First-principles data

r2SCAN with HSE06 band edges gives C(O) in tetragonal Ba3SiO5 (I4/mcm, no. 140) (16l site at (0.13, 0.63, 0.34)) (remark: further charges may be stable) a (-1/-2) thermodynamic transition level above the valence band edge of 3.19 eV and a (-1/-2) thermodynamic transition level below the conduction band edge of 1.82 eV.
HSE06 hybrid DFT gives F on S's site in Y3ONS2 (C2/m) (site 4i at 0.22 0 0.15) (remark: further charges may be stable) a (+1/0) thermodynamic transition level above the valence band edge of 3.16 eV and a (+1/0) thermodynamic transition level below the conduction band edge of 0.07 eV.
r2SCAN+rVV10 with HSE06 band edges predicts that Br(Se) in tetragonal ordered MgTe0.5Se0.5 (I-42d, no. 122) has a (+1/0) thermodynamic transition level above the valence band edge of 3.14 eV and a (+1/0) thermodynamic transition level below the conduction band edge of 0.13 eV.
r2SCAN with HSE06 band edges predicts that V(Sr) in cubic Sr2AlNbO6 (Fm-3m, no. 225) (remark: further charges may be stable) has a (+2/-1) thermodynamic transition level above the valence band edge of 0.25 eV, a (+2/-1) thermodynamic transition level below the conduction band edge of 4.27 eV, a (-1/-2) thermodynamic transition level above the valence band edge of 0.49 eV and a (-1/-2) thermodynamic transition level below the conduction band edge of 4.02 eV.
r2SCAN with HSE06 band edges gives H(i) in calcium ferrite-type MgAl2O4 (Pnma, no. 62) a (+1/-1) thermodynamic transition level above the valence band edge of 4.72 eV and a (+1/-1) thermodynamic transition level below the conduction band edge of 2.41 eV.
r2SCAN+rVV10 with HSE06 band edges gives Co on Cd's site in Cd3SeS2 (Fdd2) (site 16b at 0.01 0.08 0.5) (remark: further charges may be stable) a (+1/0) thermodynamic transition level above the valence band edge of 0.15 eV and a (+1/0) thermodynamic transition level below the conduction band edge of 1.75 eV.
r2SCAN meta-GGA predicts that a nearest-neighbor O(i)–O(N) pair in β-Si3N4 (P6_3/m, no. 176) has a (0/-1) thermodynamic transition level above the valence band edge of 0.78 eV and a (-1/-3) thermodynamic transition level above the valence band edge of 4.95 eV.
r2SCAN with HSE06 band edges gives Cl(O) in orthorhombic BaGeO3 (P2_12_12_1, no. 19) (position 4a, x/a = 0.24, y/b = 0.62, z/c = 0.68) a (+1/-1) thermodynamic transition level above the valence band edge of 3.51 eV and a (+1/-1) thermodynamic transition level below the conduction band edge of 1.97 eV.
r2SCAN with HSE06 band edges gives N on O's site in Pr5Si2O8(SeO3)3F (P-1) (site 2i at 0.36 0.67 0.09) (remark: 4f levels left out) a (+1/0) thermodynamic transition level above the valence band edge of 1.68 eV, a (+1/0) thermodynamic transition level below the conduction band edge of 3.90 eV, a (0/-1) thermodynamic transition level above the valence band edge of 1.99 eV and a (0/-1) thermodynamic transition level below the conduction band edge of 3.59 eV.
r2SCAN meta-GGA gives a nearest-neighbor Cu(i)–Ga(Si) pair in low quartz (SiO2) a (+1/0) thermodynamic transition level above the valence band edge of 1.89 eV.
r2SCAN with HSE06 band edges predicts that Er on Zr's site in Zr3SiO8 (I-42m) (site 2a at 0 0 0) (remark: 4f levels left out) has a (0/-1) thermodynamic transition level above the valence band edge of 0.72 eV and a (0/-1) thermodynamic transition level below the conduction band edge of 4.93 eV.
r2SCAN+rVV10 with HSE06 band edges predicts that Sn(Bi) in monoclinic Rb3Ac2BiS6 (C2/m, no. 12) has a (+1/0) thermodynamic transition level above the valence band edge of 1.49 eV, a (+1/0) thermodynamic transition level below the conduction band edge of 2.27 eV, a (0/-1) thermodynamic transition level above the valence band edge of 1.62 eV and a (0/-1) thermodynamic transition level below the conduction band edge of 2.14 eV.
DD-RSH-CAM predicts that Se(As) in tetragonal CuAl3As2Se2 (P-4m2, no. 115) (remark: further charges may be stable) has a (+1/-1) thermodynamic transition level above the valence band edge of 2.33 eV and a (+1/-1) thermodynamic transition level below the conduction band edge of 0.10 eV.
r2SCAN with HSE06 band edges gives S(N) in orthorhombic ZnGaON (Pca2_1, no. 29) a (+1/0) thermodynamic transition level above the valence band edge of 2.65 eV and a (+1/0) thermodynamic transition level below the conduction band edge of 0.03 eV.
r2SCAN with HSE06 band edges predicts that Tm(Mg) in tetragonal MgBeS2 (I-42d, no. 122) (remark: further charges may be stable; 4f levels left out) has a (+1/0) thermodynamic transition level above the valence band edge of 3.63 eV and a (+1/0) thermodynamic transition level below the conduction band edge of 0.55 eV.
HSE06 hybrid DFT predicts that Mg(Ge) in trigonal MgGeTeO6 (P-31c, no. 163) has a (-1/-2) thermodynamic transition level above the valence band edge of 1.84 eV and a (-1/-2) thermodynamic transition level below the conduction band edge of 2.88 eV.
r2SCAN+rVV10 with HSE06 band edges predicts that S(P) in hexagonal ordered Sr0.5Ca0.5P (P-62m, no. 189) (Wyckoff position 4h (1/3, 2/3, 0.31)) has a (0/-1) thermodynamic transition level above the valence band edge of 0.35 eV and a (0/-1) thermodynamic transition level below the conduction band edge of 0.78 eV.
HSE06 hybrid DFT predicts that Cl(F) in θ-AlF3 (Wyckoff 8j, x = 0.12, y = 0.12, z = 0.09) has a (+2/+1) thermodynamic transition level above the valence band edge of 0.36 eV, a (+2/+1) thermodynamic transition level below the conduction band edge of 9.66 eV, a (+1/0) thermodynamic transition level above the valence band edge of 1.76 eV and a (+1/0) thermodynamic transition level below the conduction band edge of 8.27 eV.
r2SCAN with HSE06 band edges predicts that V(O) in monoclinic LaY7O12 (C2/c, no. 15) (crystallographic site 8f, atomic coordinates (0.13, 0.36, 0.03)) has a (+2/+1) thermodynamic transition level above the valence band edge of 3.03 eV, a (+2/+1) thermodynamic transition level below the conduction band edge of 2.54 eV, a (+1/0) thermodynamic transition level above the valence band edge of 4.13 eV, a (+1/0) thermodynamic transition level below the conduction band edge of 1.44 eV, a (0/-1) thermodynamic transition level above the valence band edge of 5.10 eV and a (0/-1) thermodynamic transition level below the conduction band edge of 0.47 eV.
DD-RSH-CAM gives H(i) in β-BiNbO4 a (+1/0) thermodynamic transition level above the valence band edge of 3.42 eV, a (+1/0) thermodynamic transition level below the conduction band edge of 1.03 eV, a (0/-1) thermodynamic transition level above the valence band edge of 4.13 eV and a (0/-1) thermodynamic transition level below the conduction band edge of 0.32 eV.
DD-RSH-CAM gives S vacancy in Cu2SiS3 (Cmc21) (site 8b at 0.16 0.18 0.38) (remark: further charges may be stable) a (0/-1) thermodynamic transition level above the valence band edge of 2.23 eV, a (0/-1) thermodynamic transition level below the conduction band edge of 0.77 eV, a (-1/-2) thermodynamic transition level above the valence band edge of 2.30 eV and a (-1/-2) thermodynamic transition level below the conduction band edge of 0.71 eV.
HSE06 hybrid DFT gives a nearest-neighbor V(In)–Zn(Ga) pair in monoclinic InGaZnO4 (P2/m, no. 10) (alloy in an ordered configuration) (remark: the host may rearrange around Zn_Ga–v_In(-1); Zn_Ga–v_In can rearrange into a lower defect) a (-1/-3) thermodynamic transition level above the valence band edge of 1.77 eV and a (-1/-3) thermodynamic transition level below the conduction band edge of 1.22 eV.
HSE06 hybrid DFT gives Zn on Se's site in ZnBe3Se4 (P-43m) a (-1/-2) thermodynamic transition level above the valence band edge of 3.50 eV and a (-1/-2) thermodynamic transition level below the conduction band edge of 0.06 eV.
PBE0 predicts that a nearest-neighbor O(N)–O(N) pair in sinoite (Si2N2O) (remark: the host may rearrange around O_N–O_N(-1)) has a (-1/-2) thermodynamic transition level above the valence band edge of 5.69 eV.